* intermetallic HfTiZn2Al4 (space group P4/mmm): phonons alone in r2SCAN, at 300 K mean free path of electrons at 300 K in r2SCAN 22.1 nm